Compound & Space group & System & Theory & Remark & Result \\
\hline
InMnGaBr$_{6}$ & P312, no. 149 & - & PBEsol+DMFT & - & largest long-lived d-shell local moment in the paramagnetic state 4.836 μ_B; maximum instantaneous local moment of a d shell 4.853 μ_B \\
Mg$_{3}$CdZn$_{3}$O$_{7}$ & R3m, no. 160 & +2.4% equibiaxial strain in (0001) & DFT-r2SCAN & - & lattice parameter along the a axis 3.338 Å; length of lattice vector c 55.74 Å; calculated density 4.569 g/cm³; average nearest-neighbor distance ⟨d$_{NN}$⟩ 1.988 Å; shortest O–neighbor distance in the first coordination shell 1.957 Å; largest O–ligand distance in the first coordination shell 2.227 Å \\
Cd$_{2}$HfZrN$_{4}$ & P2/m, no. 10 & - & DFT-r2SCAN & - & G$_{Hill}$ 71.81 GPa; modulus of elasticity (Hill average) 191.4 GPa; Poisson's ratio ν$_{H}$ in the Hill approximation 0.333; polycrystalline longitudinal elastic wave velocity v$_{l}$ 5.660 km s⁻¹; transverse wave speed c$_{T}$ in a polycrystalline solid 2.833 km s⁻¹ \\
TaW$_{2}$Ti$_{4}$Nb$_{2}$ & C2/m, no. 12 & - & N12 & doubtful: it includes the strain energy of another functional's geometry & E$_{form}$ 0.01 eV per atom \\
Ba$_{6}$MgPbO$_{2}$ & Fm$\bar{3}$m, no. 225 & (001) biaxial strain, ε$_{∥}$ = +2%, ε$_{⊥}$ = 0 & DFT-r2SCAN & - & average nearest-neighbor distance ⟨d$_{NN}$⟩ 3.027 Å; shortest Ba–neighbor distance in the first coordination shell 2.768 Å; largest Ba–ligand distance in the first coordination shell 2.823 Å \\
silver dicyanamide & Pnma, no. 62 & - & r2SCAN-L & - & calculated smallest valence-to-conduction band gap at the same k-point 3.821 eV \\
cubic perovskite rubidium lead trichloride & Pm$\bar{3}$m, no. 221 & - & WC & - & ΔE relative to R$\bar{3}$c 36.00 meV atom⁻¹ \\
Ni3Zn2PtCu9 & Cm & - & DFT-r2SCAN & - & mean atomic volume 11.8 Å^3/atom \\
LaPt$_{12}$B$_{6}$ & R$\bar{3}$m, no. 166 & constrained to the LaCo$_{12}$B$_{6}$ lattice & DFT-PBEsol & - & average nearest-neighbor distance ⟨d$_{NN}$⟩ 2.099 Å; d$_{avg}$ (Pt site to first-shell neighbours) 2.076 Å \\
Cs$_{2}$AlH$_{5}$ & P4/mmm, no. 123 & - & DFT-HSE06 & - & calculated smallest valence-to-conduction band gap at the same k-point 3.671 eV; directional harmonic mean hole mass ⟨1/m$_{h}$*⟩⁻¹ 1.007 m0 \\
Ta$_{4}$VW & P4mm, no. 99 & - & PET-OMat-S (machine-learned potential) & - & mean atomic volume 17.1 Å^3/atom \\
Pt$_{2}$Ni$_{3}$Si$_{4}$ & P3m1, no. 156 & - & DFT-PBEsol & - & density of states N(E) averaged over approximately E$_{F}$ ± 0.2 eV 0.472 states/eV per atom \\
C$_{20}$H$_{46}$N$_{2}$O$_{2}$Zn$_{2}$ & P$\bar{1}$, no. 2 & - & SevenNet-l3i5+D3(BJ) (machine-learned potential) & - & E$_{form}$ -0.22 eV per atom \\
Al4C2SSe & I-4 & - & DFT-PBEsol & - & lowest zone-center optical phonon frequency (negative if imaginary) 156.7 cm-1 \\
Fe$_{2}$ZrGe$_{2}$ & I4/mmm, no. 139 & - & DFT-PBEsol & doubtful & lattice parameter along the a axis 3.792 Å; length of lattice vector c 10.10 Å; average Ge-site bond length (5 nearest neighbors) 2.330 Å \\
MgBi$_{2}$O$_{4}$ & C2/m, no. 12 & pressurized to 1.5 GPa & DFT-HSE06 & - & m$_{e}$* 0.64 m0 \\
Rb$_{2}$SeI$_{6}$ & Fm$\bar{3}$m, no. 225 & - & HSEsol & - & incompressibility 13 GPa \\
BaTa$_{7}$O$_{9}$ & P4/mmm, no. 123 & - & DFT-r2SCAN & - & E$_{form}$ -2.50 eV per atom \\
TaNb$_{3}$W$_{2}$Mo$_{6}$ & Immm, no. 71 & - & DFT-r2SCAN & - & density of states N(E) averaged over approximately E$_{F}$ ± 0.4 eV 0.492 states/eV per atom \\
Mn$_{4}$Co$_{3}$Ni & P4/mmm, no. 123 & - & DFT-r2SCAN & - & E$_{form}$ -0.20 eV per atom \\
Na$_{4}$WO$_{5}$ & I4, no. 79 & - & DD-PBE0 & - & calculated band-gap energy 6.88 eV \\
Al6NAs5 & R3 & - & MACE-MPA-0 (machine-learned potential) & - & mean atomic volume 20.7 Å^3/atom \\
Ti2TaVN2 & P4mm & - & DFT (LDA) & - & mean atomic volume 11.4 Å^3/atom \\
GdMnRuGe$_{2}$ & I$\bar{4}$m2, no. 119 & +3% equibiaxial strain in (001) & PBEsol+DMFT & - & largest long-lived d-shell local moment in the paramagnetic state 2.698 μ_B; maximum instantaneous local moment of a d shell 3.067 μ_B \\
Pd$_{2}$Ni$_{2}$GeSi & P4mm, no. 99 & - & BEEF-vdW & - & density of states N(E) averaged over approximately E$_{F}$ ± 0.2 eV 0.175 states/eV per atom \\
cadmium hafnate & I4/mcm, no. 140 & - & optPBE-vdW & - & calculated band-gap energy 1.18 eV \\
HfCdMg$_{2}$ & P4/mmm, no. 123 & constrained to the TiCdMg$_{2}$ lattice & DFT (LDA) & - & density of states N(E) averaged over approximately E$_{F}$ ± 0.2 eV 0.655 states/eV per atom; mean Fermi velocity ⟨v$_{F}$⟩ 4.424 10⁵ m/s \\
C$_{12}$H$_{10}$P$_{2}$Te$_{2}$ & P1, no. 1 & pressurized to 6 GPa & HSE06+D3(BJ) & - & calculated band-gap energy 0.84 eV \\
MnFe$_{4}$Pd$_{2}$Ni & P4/mmm, no. 123 & uniaxially strained by +2.4% along [100] & DFT (LDA) & - & density of states N(E) averaged over approximately E$_{F}$ ± 0.2 eV 0.856 states/eV per atom; degree of spin polarisation around E$_{F}$ -42.35 %; largest local spin magnetic moment μ$_{spin}$ 3.104 μ_B \\
Ta$_{2}$Sn$_{3}$Te$_{10}$ & P$\bar{3}$m1, no. 164 & +3% equibiaxial strain in (0001) & r2SCAN+D3(BJ) & - & mean atomic volume 31.5 Å^3/atom \\
SrFe$_{2}$Se$_{6}$ & P$\bar{3}$1m, no. 162 & pressurized to 1 GPa & DFT-PBEsol & doubtful: the cells may differ in a second way, such as a distortion that only some of them made, so their differences needn't come from the stated change & density of states N(E) averaged over approximately E$_{F}$ ± 0.2 eV 0.743 states/eV per atom; degree of spin polarisation around E$_{F}$ -40.58 %; largest local spin magnetic moment μ$_{spin}$ 1.458 μ_B \\
ScGaN$_{2}$ & P3m1, no. 156 & pressurized to 6 GPa & DFT-PBEsol & - & m$_{e}$* 0.22 m0 \\